Computed values

Q: What does SevenNet-0 (machine-learned potential) give for Sr5Bi2OS (P4/mmm)?
A: The elastic tensor component C44 is 3.30 GPa, the Voigt-Reuss-Hill Poisson ratio ν_VRH is 0.377, the longitudinal sound velocity v_l (polycrystalline) is 3.242 km s⁻¹, the v_t (polycrystal) is 1.442 km s⁻¹ and the Debye characteristic temperature from elastic data is 152.5 K.

Task: estimate the rVV10 result for TaS2 (R-3m).
Answer: elastic tensor component C33 55.83 GPa, elastic tensor component C44 8.76 GPa and Voigt-Reuss-Hill Poisson ratio ν_VRH 0.269

Q: What does PET-MAD-S 1.6 (machine-learned potential) give for Nb2C3 (Cmcm)?
A: The lowest zone-centre optic mode frequency (negative when imaginary) is -201.0 cm-1.

Q: What does r2SCAN give for Y2MnNi4As3 (P-4m2)?
A: The average volume per atom is 15.7 Å³/atom.